DFT results

crystal	symmetry	system	functional	remark	result
FeCo4Pt5	Pmmm	(110) surface, 6.5 Å film	EAM (force field)	-	surface energy γ 2.42 J/m2
Mo$_{2}$Ta	No. 123	neutral molybdenum-site vacancy (V$_{\mathrm{Mo}}$) (next to 8 Mo), 24-atom supercell	r2SCAN meta-GGA	-	average displacement of first-nearest-neighbor atoms away from the defect site -0.018 Å; maximum host-atom displacement 0.030 Å
Cu$_{2}$InMg (1 1 0) surface	No. 225	t$_{film}$ = 4.4 Å	r2SCAN+SOC	doubtful	work function Φ 4.02 eV
GaN$_{2}$Ti$_{3}$	No. 194	neutral boron in an interstitial position (B$_{\mathrm{i}}$), 48-atom supercell	r2SCAN+rVV10	-	density of states within about 0.4 eV of the Fermi energy 0.415 states/eV per atom
Ir$_{7}$Si$_{6}$Ti$_{4}$	No. 229	vanadium substitutional on titanium, 1 of 8 replaced	DFT-LDA	-	density of states within about 0.4 eV of the Fermi energy 0.598 states/eV per atom; spin polarization near the Fermi level 13.93 %; total magnetic moment per cell 1.751 μ_B; maximum atom-resolved spin moment 1.643 μ_B
MgO$_{2}$Sc$_{6}$Zn	No. 225	-	GGA-PBEsol	-	enthalpy of formation -1.38 eV per atom
CrOF3	P41	-	r2SCAN0	-	theoretical largest E$_{g}$ near the Fermi energy 5.196 eV; theoretical gap between the highest occupied and lowest unoccupied levels 5.196 eV; maximum atom-resolved spin moment 1.172 μ_B
CuIn$_{4}$MnSe$_{8}$	No. 160	neutral interstitial indium (In$_{\mathrm{i}}$), 28-atom supercell	GGA-PBEsol	-	density of states within about 0.4 eV of the Fermi energy 0.219 states/eV per atom; spin polarization near the Fermi level 17.32 %; total magnetic moment per cell 8.891 μ_B; maximum atom-resolved spin moment 4.025 μ_B